First-principles data

Formula	Case	Theory	Remark	Si 2p3/2 binding energy (referenced to the vacuum level of the adsorbate-free surface, calibrated to one measured line) [eV]	XPS chemical shift of Si 2p3/2 from the substrate component [eV]
H-covered Si(100)-p(2×1) with all dimers doubly occupied (one H per dimer Si)	surface Si atom (bonded to H and 2 Si, and to O of the adsorbate; level with the adsorbate-free surface's top heavy atom) beside reacted SOCl2 (split into ClOS (on Si) and Cl (on Si)), surface coverage 0.85 nm⁻²	HSE06 ΔSCF on r²SCAN+rVV10 geometries	its lab check passed, but had no case like this; other products may be lower	105.01	1.10